Calculated properties

In4GeSb2Te (I-42m) was studied in r²SCAN+rVV10, where its avg. Bader vol. (In) equals 27.2 Å3, its avg. Bader vol. (Ge) equals 30.8 Å3, its avg. Bader vol. (Sb) equals 41.5 Å3 and its avg. Bader vol. (Te) equals 45.0 Å3.

Ca2Al3Sn (R-3m) was studied in r2SCAN, where its stiffness coefficient c11 equals 120 GPa, its stiffness coefficient c12 equals 29.2 GPa, its stiffness coefficient c13 equals 37.0 GPa, its stiffness coefficient c33 equals 67.2 GPa, its stiffness coefficient c44 equals 43.0 GPa and its stiffness coefficient c14 equals 0.7 GPa.

Within r2SCAN, SrNiAs (P6_3/mmc) is found to have a shortest Ni–As bond length of 2.35 angstrom and a shortest Sr–Ni bond length of 3.26 angstrom.

Within r²SCAN+rVV10, NpBr4Cl2 (P-1) is found to have an effective electron mass along a direction 13° from [010] of 5.9 mₑ and a conduction-band effective mass at 16° from the a axis of 15 mₑ.

Sr2CuReN4 (P2_1/m) was studied in r2SCAN, where its hole effective mass at 2° from [101] equals 1.4 mₑ, its b-axis hole mass m_h,b equals 3.2 mₑ and its hole effective mass at 10° from [10−1] equals 40 mₑ.

Within r2SCAN, Sc3AgN (P4/mbm) is found to have a magnetisation μ_0M of 0.14 T and a DOS spin polarization at E_F of -62 %.

Within r2SCAN, MgCu4As2 (P42/mnm) is found to have a density of states at the Fermi level of 0.16 per eV per atom.

Within r2SCAN, Na2AgSrF8 (P-1) is found to have a b-axis hole mass m_h,b of 0.93 mₑ and a m_h at 2° to the (100) plane normal of 21 mₑ.